HSE06 gives the (100) surface of NbPt4Pd2 (space group C2/m) (8.7 Å film) a computed band gap of 0.00 eV.

HSE06 gives Te substituting for Mg in karrooite (MgTi2O5) (space group Cmcm) (1 in 6) (remark: doubtful: it includes the strain energy of another functional's geometry) a substitution energy of 8.67 eV.